First-principles data

At the LDA level, Bi substituting for S in orthorhombic AgCNS (1 of 8 replaced) (remark: doubtful: it includes the strain energy of another functional's geometry) shows a substitutional energy of 2.13 eV.

At the HSE06 level, a (11-20) film of FePt2Au (about 8 Å thick) shows a DOS within ~0.2 eV of EF of 0.274 states/eV per atom, a spin polarization near EF of -30.83 % and a max. atomic spin moment ms of 3.452 μ_B.

At the PBEsol level, a (110) slab of Sc5As4S (space group I4/m) (12.0-Å-thick slab) shows a DOS within ~0.2 eV of EF of 0.216 states/eV per atom.

According to HSE06, a neutral vacant Na site (site 2 of 2) in Na2GeHfSe4 (space group P2/m) (32-atom cell, chemical potentials of the pure elements) (remark: doubtful: it includes the strain energy of another functional's geometry) has a formation energy of 2.14 eV.

At the HSE06 level, HfS2 (space group Fd-3m) shows a computed lowest direct band-gap energy E_dir of 1.450 eV.

According to HSE06, HfNb2Ga2 (space group P4/mbm) has a computed band gap of 0.00 eV.

According to PET-OMat-S (machine-learned potential), a (10-11) slab of Y4Pd2Ag (space group R-3m) (4.2-Å-thick slab) has a surface energy per unit area of 0.86 J/m2.

According to HSE06, W8Ru (space group I4/mmm) has a computed band gap of 0.00 eV.

According to r2SCAN+D3(BJ)-ATM, a neutral vacant Rb site in vacancy-ordered double perovskite Rb2TiBr6 (36-site supercell) (remark: doubtful) has a total spin magnetic moment of the cell of 1 μ_B.

At the HSE06 level, Sc substituting for Mg in MgSiO3 post-perovskite (space group Cmcm) (1 of 6 replaced) shows a computed widest DOS gap near the Fermi level EF of 5.047 eV, a computed gap between the highest occupied and lowest unoccupied levels of 1.637 eV, a total spin magnetic moment of the cell of 1 μ_B and a max. atomic spin moment ms of 0.589 μ_B. In the lab, undoped MgSiO3 (enstatite, Pbca) shows a band gap of 8.8 eV (300 K, normal-incidence specular reflectance).

At the PBEsol level, a 2D sheet of Hf3SSe2Te3 (space group R3) (N = 2 layers) (remark: doubtful) shows a workfunction of 4.86 eV.

According to rev-vdW-DF2, Si substituting for Ga in Zr3Ru4Ga (space group R-3m) (1 of 4 replaced) has a DOS within ~0.4 eV of EF of 0.362 states/eV per atom.